With r2SCAN, we obtain for cubic AgInCr4Se8 (F-43m, #216) a rms displacement along one axis at 298 K (Ag) of 0.116 Å, a rms displacement along one axis at 298 K (In) of 0.092 Å, a rms displacement along one axis at 298 K (Cr) of 0.087 Å and a rms displacement along one axis at 298 K (Se) of 0.089 Å.
With r2SCAN, we obtain for Sc3GaC (Pm-3m) a rms displacement along one axis at 298 K (Sc) of 0.083 Å, a rms displacement along one axis at 298 K (Ga) of 0.087 Å and a rms displacement along one axis at 298 K (C) of 0.065 Å.
Calculations on half-Heusler TiPdSn (F-43m) with r2SCAN yield a rms displacement along one axis at 298 K (Ti) of 0.073 Å, a rms displacement along one axis at 298 K (Pd) of 0.073 Å and a rms displacement along one axis at 298 K (Sn) of 0.074 Å.
Calculations on trigonal C6H15BrN3NaO3 (P31c, #159) with r2SCAN+rVV10 yield a rms displacement along one axis at 298 K (Na) of 0.136 Å, a rms displacement along one axis at 298 K (C) of 0.123 Å, a rms displacement along one axis at 298 K (O) of 0.135 Å, a rms displacement along one axis at 298 K (N) of 0.144 Å, a rms displacement along one axis at 298 K (H) of 0.196 Å and a rms displacement along one axis at 298 K (Br) of 0.141 Å.
With r2SCAN, we obtain for tetragonal Ca3BN3 (P4/mmm, #123) a rms displacement along one axis at 298 K (Ca) of 0.082 Å, a rms displacement along one axis at 298 K (B) of 0.085 Å and a rms displacement along one axis at 298 K (N) of 0.092 Å.
Calculations on orthorhombic WRu3 (Pmmn, #59) with r2SCAN yield a rms displacement along one axis at 298 K (W) of 0.055 Å and a rms displacement along one axis at 298 K (Ru) of 0.053 Å.
Calculations on zircon GdVO4 with r2SCAN yield a rms displacement along one axis at 298 K (Gd) of 0.070 Å, a rms displacement along one axis at 298 K (V) of 0.068 Å and a rms displacement along one axis at 298 K (O) of 0.098 Å.
Calculations on trigonal Ca2MgO3 (P-3m1, #164) with r2SCAN yield a rms displacement along one axis at 298 K (Ca) of 0.067 Å, a rms displacement along one axis at 298 K (Mg) of 0.081 Å and a rms displacement along one axis at 298 K (O) of 0.074 Å.
With r2SCAN+rVV10, we obtain for monoclinic Cs2SiSe4 (C2/m, #12) a rms displacement along one axis at 298 K (Cs) of 0.165 Å, a rms displacement along one axis at 298 K (Si) of 0.135 Å and a rms displacement along one axis at 298 K (Se) of 0.151 Å.
With r2SCAN+U, we obtain for SrMoSiO5 (C2/c) a rms displacement along one axis at 298 K (Sr) of 0.103 Å, a rms displacement along one axis at 298 K (Mo) of 0.059 Å, a rms displacement along one axis at 298 K (Si) of 0.063 Å and a rms displacement along one axis at 298 K (O) of 0.084 Å.
With r2SCAN, we obtain for triclinic BiZn2VO6 (P-1, #2) a rms displacement along one axis at 298 K (Bi) of 0.084 Å, a rms displacement along one axis at 298 K (Zn) of 0.097 Å, a rms displacement along one axis at 298 K (V) of 0.078 Å and a rms displacement along one axis at 298 K (O) of 0.103 Å.
Calculations on monoclinic Na2ZnB6O11 (C2/c, #15) with r2SCAN yield a rms displacement along one axis at 298 K (Na) of 0.128 Å, a rms displacement along one axis at 298 K (Zn) of 0.139 Å, a rms displacement along one axis at 298 K (B) of 0.095 Å and a rms displacement along one axis at 298 K (O) of 0.112 Å.
Calculations on orpiment (As2S3) (P2_1/c, #14) with r2SCAN+rVV10 yield a rms displacement along one axis at 298 K (As) of 0.125 Å and a rms displacement along one axis at 298 K (S) of 0.134 Å.
Calculations on low-temperature monoclinic BaBiO3 (P21/c) with r2SCAN yield a rms displacement along one axis at 298 K (Ba) of 0.102 Å, a rms displacement along one axis at 298 K (Bi) of 0.070 Å and a rms displacement along one axis at 298 K (O) of 0.128 Å.
Calculations on monoclinic Sr2HfSnO6 (P2_1/c, #14) with r2SCAN yield a rms displacement along one axis at 298 K (Sr) of 0.084 Å, a rms displacement along one axis at 298 K (Hf) of 0.054 Å, a rms displacement along one axis at 298 K (Sn) of 0.052 Å and a rms displacement along one axis at 298 K (O) of 0.086 Å.
Calculations on quadruple perovskite NaCu3Ru4O12 with r2SCAN yield a rms displacement along one axis at 298 K (Na) of 0.119 Å, a rms displacement along one axis at 298 K (Cu) of 0.061 Å, a rms displacement along one axis at 298 K (Ru) of 0.049 Å and a rms displacement along one axis at 298 K (O) of 0.075 Å.
With r2SCAN, we obtain for orthorhombic Sr4MgSi2N6 (Fddd, #70) a rms displacement along one axis at 298 K (Sr) of 0.088 Å, a rms displacement along one axis at 298 K (Mg) of 0.082 Å, a rms displacement along one axis at 298 K (Si) of 0.067 Å and a rms displacement along one axis at 298 K (N) of 0.088 Å.
Calculations on trigonal CoAs2O6 (P-31m, #162) with r2SCAN+U yield a rms displacement along one axis at 298 K (Co) of 0.070 Å, a rms displacement along one axis at 298 K (As) of 0.054 Å and a rms displacement along one axis at 298 K (O) of 0.066 Å.
With r2SCAN, we obtain for D019 Ti3Al a rms displacement along one axis at 298 K (Ti) of 0.070 Å and a rms displacement along one axis at 298 K (Al) of 0.072 Å.
Calculations on hexagonal Ti6Si2B (P-62m, #189) with r2SCAN yield a rms displacement along one axis at 298 K (Ti) of 0.061 Å, a rms displacement along one axis at 298 K (Si) of 0.066 Å and a rms displacement along one axis at 298 K (B) of 0.076 Å.
Calculations on ZnRh2Te4 (Fd-3m) with r2SCAN+rVV10 yield a rms displacement along one axis at 298 K (Zn) of 0.104 Å, a rms displacement along one axis at 298 K (Rh) of 0.075 Å and a rms displacement along one axis at 298 K (Te) of 0.081 Å.
Calculations on orthorhombic ScRhSi (Pnma, #62) with r2SCAN yield a rms displacement along one axis at 298 K (Sc) of 0.075 Å, a rms displacement along one axis at 298 K (Rh) of 0.064 Å and a rms displacement along one axis at 298 K (Si) of 0.071 Å.
With r2SCAN+U, we obtain for Sr2FeAlO6 (P4/mmm) a rms displacement along one axis at 298 K (Sr) of 0.072 Å, a rms displacement along one axis at 298 K (Fe) of 0.053 Å, a rms displacement along one axis at 298 K (Al) of 0.062 Å and a rms displacement along one axis at 298 K (O) of 0.079 Å.
Calculations on trigonal BiInIrO6 (P-31c, #163) with r2SCAN yield a rms displacement along one axis at 298 K (Bi) of 0.092 Å, a rms displacement along one axis at 298 K (In) of 0.087 Å, a rms displacement along one axis at 298 K (Ir) of 0.068 Å and a rms displacement along one axis at 298 K (O) of 0.097 Å.